Simulation summary

amorphous InGaZnO4, Ga atom (bonded to 4 O; to 5 O without the defect; 2.49 Å from the defect) at an O vacancy holding two H (charge +2; as one H on metal and a hydroxyl; the missing O was bonded to 2 Ga and 1 Zn; nearest metals Ga at 2.0 Å, Zn at 2.1 Å, Ga at 2.5 Å, Ga at 3.1 Å and In at 3.4 Å) by LAK on r2SCAN geometries (remark: such values missed their lab check; a learned potential made the glass) => C_Q (e²qQ/h) of ⁷¹Ga 15.4 MHz